Calculated properties

crystal	system	functional	remark	infrared intensity (per cell, field normal to the surface) [km/mol]
Q³ α-cristobalite SiO2(101) surface (4.9 SiOH nm⁻²)	band of the bend of OH bonded to Si (mixed with the motion of the slab's own bonds; one mode per cell) at the reacting site before the step O-MoCl4* + H2O → O-MoCl3(OH)* + HCl (earlier: MoCl5 binds at O-H and loses Cl as HCl), 1.6 nm² surface cell	rev-vdW-DF2	not checked against measurements	4.4